First-principles data

With r²SCAN+rVV10, we obtain for CaGa2Se4 (I-4, tetragonal) a mass per unit volume of 4.54 g/cm³, a formation energy with respect to competing phases of 53 meV atom⁻¹ and a cohesive energy (E_coh) of 3.85 eV per atom. In experiments on CaGa2Se4 (BaIn2Se4 type, Fddd), the density is 4.68 g/cm³ (directly measured density).
With DFT (PBE), we obtain for Ni3Al7 (Im-3m, cubic) a mass per unit volume of 4.10 g/cm³, a formation energy with respect to competing phases of 17 meV atom⁻¹, a cohesive energy (E_coh) of 4.29 eV per atom and a DOS(EF) of 0.29 per eV per atom.
With DFT (PBE), we obtain for PbZrS3 (Pnma, orthorhombic) a mass per unit volume of 5.20 g/cm³, a formation energy with respect to competing phases of 2 meV atom⁻¹ and a cohesive energy (E_coh) of 4.82 eV per atom.
With r2SCAN meta-GGA, we obtain for YOBr (R-3m, rhombohedral) a mass per unit volume of 4.74 g/cm³ and a formation energy with respect to competing phases of 15 meV atom⁻¹.
Calculations on Li5Fe4O9 (C2/m) with r²SCAN+U yield a mass per unit volume of 4.23 g/cm³ and a formation energy with respect to competing phases of 90 meV atom⁻¹.
With r²SCAN+rVV10, we obtain for Ba2SrInO (P4/mmm, tetragonal) a mass per unit volume of 5.26 g/cm³, a formation energy with respect to competing phases of 37 meV atom⁻¹, a cohesive energy (E_coh) of 3.82 eV per atom and a DOS(EF) of 0.72 per eV per atom.
With DFT (PBE), we obtain for Sm2CdGe2 (P4/mbm, tetragonal) a mass per unit volume of 7.81 g/cm³, a formation energy with respect to competing phases of -39 meV atom⁻¹ and a DOS(EF) of 0.36 per eV per atom.
Calculations on CrHfTaO6 (P312, trigonal) with DFT (PBE) yield a mass per unit volume of 8.13 g/cm³ and a cohesive energy (E_coh) of 6.93 eV per atom.
With rev-vdW-DF2, we obtain for AsOCl3 (Cmc21, orthorhombic) a mass per unit volume of 2.33 g/cm³ and a formation energy with respect to competing phases of 55 meV atom⁻¹.
Calculations on CHN2Se2 (P21/m) with r²SCAN+D4 yield a mass per unit volume of 3.38 g/cm³ and a formation energy with respect to competing phases of 435 meV atom⁻¹.
Calculations on SrLa4Ge3 (P-6c2) with r2SCAN meta-GGA yield a mass per unit volume of 5.72 g/cm³, a formation energy with respect to competing phases of 65 meV atom⁻¹, a cohesive energy (E_coh) of 4.43 eV per atom and a DOS(EF) of 0.41 per eV per atom.
With r²SCAN+rVV10, we obtain for CuNi(CN2)2 (P21/c, monoclinic) a mass per unit volume of 4.24 g/cm³, a formation energy with respect to competing phases of 172 meV atom⁻¹, a cohesive energy (E_coh) of 5.31 eV per atom and a DOS(EF) of 0.04 per eV per atom.
Calculations on Li7N2Cl (C2/c, monoclinic) with r2SCAN meta-GGA yield a mass per unit volume of 1.60 g/cm³, a formation energy with respect to competing phases of 68 meV atom⁻¹ and a cohesive energy (E_coh) of 2.91 eV per atom.
With r2SCAN meta-GGA, we obtain for CeIr2B2 (Fddd, orthorhombic) a mass per unit volume of 12.05 g/cm³, a cohesive energy (E_coh) of 6.95 eV per atom and a DOS(EF) of 0.53 per eV per atom.
Calculations on LuAgS2 (R-3m) with r²SCAN+rVV10 yield a mass per unit volume of 7.08 g/cm³, a formation energy with respect to competing phases of 22 meV atom⁻¹ and a cohesive energy (E_coh) of 4.97 eV per atom.
With r2SCAN meta-GGA, we obtain for Mg3B2 (P63/mmc, hexagonal) a mass per unit volume of 2.16 g/cm³, a cohesive energy (E_coh) of 3.59 eV per atom and a DOS(EF) of 0.21 per eV per atom.